Computed values

Sc3Pd (space group Cmcm) by PET-OMat-S (machine-learned potential) -> compression modulus 66 GPa
rhombohedral SrSnS2 (space group R-3m, no. 166) by PET-OMAD-S (machine-learned potential) -> compression modulus 55 GPa
Ta4Ni3 (space group P6/mmm) by EAM (force field) -> compression modulus 147 GPa
tetragonal Ti5Pt4Au (space group P4/mmm, no. 123) by DFT-HSE06 -> compression modulus 204 GPa
tetragonal Mn3FeCo4 (space group P4/mmm, no. 123) by DFT-PBEsol -> compression modulus 220 GPa
Al5Sb3Te3 (space group Pmm2) by PET-OMat-S+D3(BJ) (machine-learned potential) -> compression modulus 39 GPa
trigonal CaH2Te2 (space group P-3m1, no. 164) by r2SCAN+rVV10 -> compression modulus 14 GPa
tetragonal BaYSe2F (space group P4/mmm, no. 123) by DFT-r2SCAN -> compression modulus 60 GPa